Simulation summary

r²SCAN run on Ti segregated to the coincidence interface between Cu(111) and Al-terminated wurtzite AlN(0001), most stable solute position, Γ = 1/0.72 atoms/nm², 13:9 interface supercell, twisted by 13.9°, AlN lattice strained -2.2% and -2.2% (remark: an idealized interface, with no sites tried inside the AlN) finished: shortest Ti-Cu distance from the solute = 2.54 Å, shortest Ti-N distance from the solute = 2.83 Å, shortest Ti-Al distance from the solute = 2.85 Å, Bader charge of the Ti solute = 1.31 e, Hirshfeld magnetic moment of the Ti solute = 0.00 μB, Voronoi volume of the Ti solute = 13.2 Å³